First-principles data

With r²SCAN+rVV10, we obtain for cubic LiF(100)/cubic CdTe(100) a work of separation of 0.256 J/m², a shortest distance across of 2.50 Å and an interface dipole of -1.02 eV.
Calculations on hexagonal BN(0001)/trigonal SrGeTeO6(11-22), coincidence cell 2 with r²SCAN+rVV10 yield a work of separation of 0.269 J/m², a shortest distance across of 2.47 Å and an interface dipole of -0.243 eV.
With r²SCAN+rVV10, we obtain for P42/mnm GeO2(100) on Pmn21 Te2SO7(010) a work of separation of 0.286 J/m², a shortest distance across of 2.12 Å and an interface dipole of 1.39 eV.
With r²SCAN+rVV10, we obtain for P63mc GaN(11-20) on F-43m ZnS(110), fit 2 a work of separation of 0.699 J/m², a shortest distance across of 1.98 Å and an interface dipole of -0.649 eV.
With r²SCAN+rVV10, we obtain for hexagonal GaN(10-10)/monoclinic NdNbO4(110), coincidence cell 2 a work of separation of 1.42 J/m², a shortest distance across of 1.89 Å and an interface dipole of 1.89 eV.
With r²SCAN+rVV10, we obtain for cubic Au(111)/cubic InAs(111)A (remark: this method failed a lab check: work of separation) a work of separation of 1.37 J/m².
Calculations on cubic LaMg3(100)/hexagonal BN(0001), coincidence cell 2 with r²SCAN+rVV10 (remark: this method failed a lab check: work of separation) yield a work of separation of 0.307 J/m².
Calculations on orthorhombic ZrO2(100)/orthorhombic BiGaO3(100) with r²SCAN+rVV10 yield a work of separation of 1.99 J/m², a shortest distance across of 1.98 Å and an interface dipole of 1.58 eV.